{"compound": "Cd6TeSSe4", "space_group": "Cm, monoclinic", "method": "Stillinger-Weber (force field)", "S-wave velocity of the polycrystalline material [km/s]": 2.299, "θD^el [K]": 250.1}
{"compound": "CoWP (001) surface", "space_group": "Pnma, orthorhombic", "system": "13.4 Å film", "method": "r²SCAN", "electronic density of states near the Fermi level (within about 0.2 eV) [states/eV per atom]": 0.588}
{"compound": "ordered W0.5Mo0.5N", "space_group": "P63/mmc, hexagonal", "method": "PET-MAD-S 1.6 (machine-learned potential)", "K0 [GPa]": 306}
{"compound": "Bi4Sb2Te9", "system": "two-dimensional structure", "method": "GGA-PBEsol", "a [angstrom]": 4.312, "lattice parameter b [angstrom]": 11.40, "out-of-plane distance between the outermost atoms [angstrom]": 7.535}